DFT results

r²SCANh predicts that monoclinic TiGa$_{24}$Si$_5$O$_{48}$ (P2/m) has a net magnetic moment of 0.00 μB/atom. DFT (r2SCAN) gives the (101) surface of Ti5VRh6 (P4/mmm) a work function of 3.83 eV. DFT (r2SCAN) predicts that lanthanum hafnate pyrochlore has an elongation of the equilibrium shape of 1, a flatness of the equilibrium shape of 1, a share of the equilibrium shape on its main form of face of 100 %, a mean surface energy of the equilibrium shape of 1.332 J/m², a formation energy of a 5 nm particle of -3.695 eV per atom and a sphericity of the equilibrium shape of 0.93. r²SCAN+rVV10, from the optical spectrum predicts that orthorhombic Ac$_4$GeTe$_3$ (Cmmm) (wavelength: 633, thickness: 10) has a plasma energy of the free electrons of 3.19 eV. hybrid DFT (HSE06) gives In24RhAs7Se48 (P1) a calculated band gap of 1.24 eV. r²SCAN+rVV10 gives orthorhombic Au$_2$CuSr$_3$ (Cmcm) a net magnetic moment of 0.00 μB/atom. DFT (r2SCAN) gives interstitial nitrogen (N$_{i}$) in tetragonal Pt$_4$Pd$_4$Nb (I4/mmm) a binding energy of one added N atom of -1.95 eV, a volume that one added N atom takes up of 11.8 Å³ and a change of the cell's net moment with one N atom added of 0.00 μB. DFT (r2SCAN) predicts that the (0001) facet of hexagonal Fe$_3$Y (P6$_3$/mmc) has a work function of 2.82 eV.